compound & system & theory & remark & result \\
\hline
freestanding Hf$_{0.5}$Zr$_{0.5}$O$_2$ membrane with (101) faces and 16 cation layers, derived from the polar oIII polymorph (Pca2_1) & [001] polar axis, Hf and Zr on alternating atomic planes, pristine surfaces & r²SCAN+rVV10 & not checked against measurements; it may have no barrier to the lower form; only metastable; the k-mesh can miss a band edge & ionization energy at the positive polar face 2.61 eV; ionization energy of the negative polar surface 6.61 eV; E$_{vac}$ − E$_{CBM}$ at the positive polar face 1.83 eV; depth of the conduction band minimum below the vacuum level of the negative polar face 5.83 eV; calculated VBM–CBM gap (counting any surface states) 0.78 eV \\
unsupported 8-cation-layer HfO$_2$ (201) slab cleaved from the antipolar Pbca phase & indices for (a, b, c) = (10.0, 5.2, 5.0) Å, 6 H$_2$O(ads) per 74 Å² on each side & r²SCAN+rVV10 & not checked against measurements; some molecules are loosely bound and turn easily; sensitive to the arrangement of H; the k-mesh can miss a band edge & mean ionization potential (IP) of the top and bottom surfaces 6.65 eV; electron affinity χ (two-surface average) 1.83 eV; calculated VBM–CBM gap (counting any surface states) 4.82 eV \\
isolated slab with 6 metal-atom layers built from bulk P21/c ZrO$_2$ in the (010) orientation & surface substitution 3 O → 2 N, coverage 1 per 27 Å² on each side & r²SCAN+rVV10 & not checked against measurements; the k-mesh can miss a band edge & mean ionization potential (IP) of the top and bottom surfaces 5.57 eV; electron affinity χ (two-surface average) 2.70 eV \\